DFT results

| crystal | symmetry | system | functional | remark | result |
|---|---|---|---|---|---|
| Rb5NaO2Te | P4/mmm | Cl substitutional on Te, 1/4 substitution | DFT-r2SCAN | doubtful: the moment doesn't fit the electron count, so bands are partly filled on this k-mesh | net μ_spin per cell 0.750 μB; max. atomic spin moment ms 0.012 μB |
| K3PtH5 | P4/mbm | Ag substitutional on Pt, 1/4 substitution | DFT-PBEsol | - | net μ_spin per cell 1 μB; max. atomic spin moment ms 0.205 μB |
| K2Cu3Se4O12 | P-1 | neutral Se vacancy (site 1 of 2), 42-atom cell | DFT-PBEsol | - | net μ_spin per cell 3.98 μB; max. atomic spin moment ms 0.608 μB |
| In8Te3Se4S | P3m1 | P substitutional on Se (site 3 of 4), 1/12 substitution | rVV10 | doubtful: the moment doesn't fit the electron count, so bands are partly filled on this k-mesh | net μ_spin per cell 0.550 μB; max. atomic spin moment ms 0.091 μB |
| YVO4 | C2/c | W substituting for Y, 1 in 4 | DFT-r2SCAN | - | net μ_spin per cell 3.001 μB |
| Mg2PdO4 | Cmmm | Cu substitutional on Pd, 1/4 substitution | r2SCAN+rVV10 | - | net μ_spin per cell 1 μB; max. atomic spin moment ms 0.465 μB |
| ZnGa2O4 | Imma | neutral Zn-site vacancy, supercell size: 28 atoms | TASK | - | net μ_spin per cell 1.999 μB; max. atomic spin moment ms 0.240 μB |
| alpha-Cs3Sb2Cl9 | P-3m1 | Hg substituting for Sb, 1 in 4 | DFT-PBEsol | doubtful | net μ_spin per cell 0.330 μB; max. atomic spin moment ms 0.048 μB |
| Mn3WO6 | R-3 | neutral W-site vacancy (site 2 of 2), supercell size: 40 atoms | DFT-r2SCAN | not the ground state | net μ_spin per cell 54 μB; max. atomic spin moment ms 4.170 μB |
| cubic BaSnO3 | Pm-3m | Li substitutional on Sn, 1/8 substitution | DFT-r2SCAN | - | net μ_spin per cell 3 μB; max. atomic spin moment ms 0.287 μB |
| FeSeO4 | Pmn21 | N substitutional on O (site 1 of 3), N doping level: 6.25% | r2SCAN+rVV10 | not the ground state | net μ_spin per cell 17 μB; max. atomic spin moment ms 3.737 μB |
| Pb4Cd2Se5Te | P-3m1 | neutral Pb on the Se site (site 1 of 3), supercell size: 36 atoms | DFT-PBEsol | doubtful | net μ_spin per cell 0.228 μB; max. atomic spin moment ms 0.032 μB |
| calcite-type FeBO3 | - | Co substitutional on Fe, 1/8 substitution | r2SCAN+rVV10 | - | net μ_spin per cell 1 μB; max. atomic spin moment ms 3.927 μB |
| stannite-type Cu2CdSiTe4 | - | vanadium substitutional on Cd, 1/4 substitution | DFT-HSE06 | - | net μ_spin per cell 3 μB; max. atomic spin moment ms 2.706 μB |
| CdZn2Te3 | Cmc21 | Bi substituting for Te (next to 1 Cd and 3 Zn), 1 in 18 | DFT-PBEsol | doubtful | net μ_spin per cell 0.445 μB; max. atomic spin moment ms 0.072 μB |
| SiO2 | C2/m | Li substitutional on Si (site 1 of 2), 1/12 substitution | mBJ | - | net μ_spin per cell 1 μB; max. atomic spin moment ms 0.456 μB |
| Fr3Cu3As2 | R-3m | Ge substituting for As, 1 in 8 | DFT-r2SCAN | - | net μ_spin per cell 1 μB; max. atomic spin moment ms 0.156 μB |
| LiN3 | R-3m | C substitutional on N (1-fold site), 1/24 substitution | DFT-PBEsol | - | net μ_spin per cell 0.999 μB; max. atomic spin moment ms 0.347 μB |
| ScAl4N5 | Cm | O substitutional on N (site 4 of 5), 1/15 substitution | DFT-r2SCAN | - | net μ_spin per cell 1 μB; max. atomic spin moment ms 0.128 μB |
| zinc-blende GaSb | - | Ta substitutional on Ga, Ta doping level: 12.5% | DFT-r2SCAN | - | net μ_spin per cell 1.969 μB; max. atomic spin moment ms 1.218 μB |
| Hf4SSe7 | Pm | neutral Se-site vacancy (site 3 of 7), supercell size: 24 atoms | DFT (LDA) | doubtful | net μ_spin per cell 0.444 μB; max. atomic spin moment ms 0.063 μB |
| HfTaFe4 | F-43m | neutral Ta-site vacancy, supercell size: 24 atoms | DFT-PBEsol | doubtful | net μ_spin per cell 23.13 μB |
| KBaVF6 | P3m1 | neutral Cu at an interstitial site, supercell size: 27 atoms | PBEsol+SOC | - | net μ_spin per cell 7 μB; max. atomic spin moment ms 2.242 μB; maximum on-site orbital magnetic moment (absolute value) 0.040 μB |
| Co4NiCu | P-6 | Mn substituting for Cu, 1 in 6 | DFT-r2SCAN | doubtful | net μ_spin per cell 50.26 μB |
| monoclinic Na3FeF6 | - | neutral Fe-site vacancy, supercell size: 40 atoms | DFT-PBEsol | - | net μ_spin per cell 12 μB; max. atomic spin moment ms 3.100 μB |
| frankdicksonite (BaF2) | - | Lu substitutional on Ba, 1/8 substitution | HLE17 | - | net μ_spin per cell 1 μB; max. atomic spin moment ms 0.019 μB |
| Y3Sc2InN6 | P2/m | C substitutional on N (next to 2 Sc and 4 Y), 1/12 substitution | DFT-r2SCAN | doubtful: the k-mesh, or the interpolation on it, may be too coarse | net μ_spin per cell 0.259 μB; max. atomic spin moment ms 0.136 μB |
| NaTl3Br4 | Cmmm | Te substitutional on Br (next to 2 Na and 4 Tl), Te doping level: 25% | DFT-HSE06 | doubtful | net μ_spin per cell 0.167 μB; max. atomic spin moment ms 0.083 μB |
| InGa7Te3Se5 | P3m1 | P substitutional on Se (site 3 of 5), 1/15 substitution | HSE06+D3(BJ) | doubtful | net μ_spin per cell 0.500 μB; max. atomic spin moment ms 0.129 μB |
| Li6S2Se | C2/m | P substitutional on S, 1/8 substitution | DFT-r2SCAN | - | net μ_spin per cell 0.998 μB; max. atomic spin moment ms 0.321 μB |
| 4H-SnS2 | P63mc | Mo substituting for Sn, 1 in 8 | r2SCAN+rVV10 | - | net μ_spin per cell 2 μB; max. atomic spin moment ms 1.363 μB |
| In7GaTe2Se6 | Pm | neutral In-site vacancy (site 2 of 7), supercell size: 32 atoms | r2SCAN+D3(BJ) | doubtful | net μ_spin per cell 0.433 μB; max. atomic spin moment ms 0.043 μB |